Calculated properties

Q: What does r²SCAN give for Sn on Ga's site with added H near the interface of amorphous SiO2 on amorphous InGaZnO4 (model 2) (6.3 Å into the amorphous InGaZnO4 from interface 1) (remark: one site in one model; shallow levels aren't counted)?
A: The stable charge across the gap of amorphous InGaZnO4 is 2 e.

Task: estimate the HISS result for Ga_Al near the a-Al₂O₃/a-InGaZnO₄ interface (1.8 Å into the amorphous Al2O3 from interface 1, at a site bonded to 4 O) (remark: one site in one model; shallow levels aren't counted).
Answer: stable charge across the gap of amorphous InGaZnO4 0.00 e